Calculated properties

Compound	System	Method	Remark	Principal ²⁹Si hyperfine value (smallest in size) [MHz]	Principal ²⁹Si hyperfine value (middle in size) [MHz]	Principal ²⁹Si hyperfine value (largest in size) [MHz]
diamond cubic Si	Sn-vacancy complex, charge +1, spin 1/2, about C2h symmetry, nucleus: Si with 4 Si at 2.35 to 2.36 Å, 3.89 Å from the atom with the most spin, mean of 4 alike	HSE06	sensitive to the k-mesh; the isotropic part lacks core polarization	-5.33	-5.67	-14.4